Calculated properties

Crystal  Space group  System  expt.  Method  Remark  Net moment [μB per atom]
Mn2CoGaN  P4/mmm  +6.75% shear strain between [100] and [001]  -  PBEsol  -  0.58
CoF2 (cobalt difluoride)  P42/mnm  -  -  HSEsol  -  0.00
gamma′-Fe4C  Pm-3m  +3% [111] uniaxial strain, lateral dimensions fixed  -  PBE  -  1.67
Fe2OF3  Cmcm  (001)-plane biaxial strain: +1%  -  PBE+U  not the ground state  1.50
Co4Fe3Mn  Cm  (001) in-plane biaxial strain of +2.4%, no out-of-plane cell relaxation  -  PBEsol  -  2.18
MnInO3  P63/mmc  (0001)-plane biaxial strain: -2.4%  -  LDA  not the ground state  0.74
L10 FeNi  P4/mmm  10 GPa  Fe0.5Ni0.5 (alloy, Fm-3m) at ambient pressure: saturation moment per atom = 1.56 μB (single crystal, 300 K, disordered, volume magnetization)  r2SCAN  -  1.77
Mg4VN4  P-43m  -2.4% biaxial strain in the (110) plane  -  LAK  -  0.11
BaMn2Bi2  I4/mmm  -  -  PBEsol  not the ground state  1.56
NiCoO2  R-3m  -  -  revPBE  -  0.25
Ir  Im-3m  -  -  vdW-DF  -  0.55
Ni2CoFe  Pmm2  (010) in-plane biaxial strain of +2.4%, no out-of-plane cell relaxation  -  WC  -  1.42
Al4HgNiMn2  Pmmm  with the lattice vectors of Mn2NiZnAl4  -  LDA  -  0.51
Co7Nb4Ge6  Im-3m  with the lattice vectors of Zr4Co7Ge6  -  PBEsol  -  0.27
Ag6Eu6As17  I-43m  -  -  PBE+U  -  1.45
NiGa2O4  Imma  -  -  PBE+U  -  0.00
MnCuP  P4/nmm  +2.4% axial strain in the [100] direction  -  PBEsol  -  0.00
Mn2PtPd5  P4/mmm  -1.6% biaxial strain in the (110) plane  -  PBEsol  -  1.06
Mn2P2S3Te3  -  nanosheet, biaxially strained in plane by +2%  -  PBE  -  0.85
MoZrS4  -  sheet, on the lattice of HfZrS4  -  revPBE  -  0.33
CoInK2F6  Fm-3m  -  -  PW91  -  0.22
C1b PtMnSb  -  -  saturation moment per atom = 1.33 μB (C1_b half-Heusler)  PBEsol  -  1.35
Mn4Sn2CN  P-3m1  -  -  PBEsol  -  0.84
VMnCS  P3m1  (0001) in-plane biaxial strain of +2.4%, no out-of-plane cell relaxation  -  PBE  -  0.54